DFT results

HSE06 predicts that a neutral Mn vacancy in LiCu3MnSe4 (P-43m) (36-atom cell) has a total spin magnetic moment of the cell of 5.001 μB and a largest local spin magnetic moment μ_spin of 3.830 μB. optB88-vdW predicts that As substituting for Si (4-fold site) in Ca2Rh4AlSi3 (C222) (1 in 9) has an electronic DOS in a window of about ±0.4 eV centered on the Fermi energy of 0.443 states/eV per atom. HSE06 gives Ga substituting for Au in HfAuAg (P4/nmm) (1 in 8) a substitutional energy of 0.51 eV. HSE06 gives a neutral gallium antisite on the copper site (Ga_Cu) in cubic CuGaRhTa (F4̄3m, No. 216) (supercell of 32 atoms) a calculated HOMO-LUMO gap of 0.000 eV. HISS gives Sr2MgZn (P4/mmm) a single-crystal elastic constant C33 of 27.31 GPa, a single-crystal elastic constant C44 of 21.67 GPa and an isotropic Poisson ratio (VRH) of 0.234. r2SCAN gives a (101̄0) slab of hexagonal Fe₂Si (P6̄2m, No. 189) (11.1 Å thick layer) a surface energy γ of 2.26 J/m2. r2SCAN gives a (100) film of CoSe2 (about 9 Å thick) an electronic DOS in a window of about ±0.2 eV centered on the Fermi energy of 0.566 states/eV per atom. MACE-MPA-0 (machine-learned potential) predicts that a hydrogen dopant on an oxygen site (H_O) in fluorite CeO₂ (site fraction 1/32) has a substitutional energy of 2.80 eV.